Formula, System, Method, Remark, Surface stress along the 5.06 Å cell edge (tensile positive) [N/m], Surface stress perpendicular to the 5.06 Å cell edge (tensile positive) [N/m], Shear surface stress along the 5.06 Å cell edge (absolute value) [N/m]
"antipolar o-Hf0.5Zr0.5O2 (010) film (Pbca, freestanding, 6 cation layers thick)", "planes indexed in a 10.0 × 5.2 × 5.1 Å lattice, alternating hafnium and zirconium planes, 2 F replacing oxygen at each of 2 site(s) per 51 Å² per face", r2SCAN+rVV10, not checked against measurements, -0.37, -0.32, 0.00